Calculated properties

monoclinic MgPb4SnSe4S2 (space group P2/m, monoclinic) was studied in DFT-PBE, where its density equals 6.878 g/cm³, its mean distance to the nearest neighbour equals 2.920 Å, its lattice constant a equals 7.351 Å, its lattice constant b equals 4.251 Å, its lattice constant c equals 10.45 Å and its β of the conventional cell equals 90.45 °.
Within DFT-PBE, Sc2AlIn3N6 (space group P1) is found to have a density of 5.188 g/cm³, a mean distance to the nearest neighbour of 2.037 Å, a lattice constant a of 6.019 Å, a lattice constant b of 6.028 Å, a lattice constant c of 6.527 Å and a mean distance from In to its 4 nearest neighbours of 2.184 Å.
KNa (space group Pm-3m) was studied in DFT-PBE, where its density equals 0.961 g/cm³, its mean distance to the nearest neighbour equals 4.116 Å, its mean distance from Na to its 8 nearest neighbours equals 4.116 Å and its mean distance from K to its 8 nearest neighbours equals 4.116 Å.
Within DFT-PBEsol, In8N2SbPAs4 (space group P1) is found to have a density of 5.861 g/cm³, a mean distance to the nearest neighbour of 2.402 Å, a lattice constant a of 7.914 Å, a lattice constant b of 7.955 Å, a lattice constant c of 8.195 Å and a mean distance from P to its 4 nearest neighbours of 2.545 Å.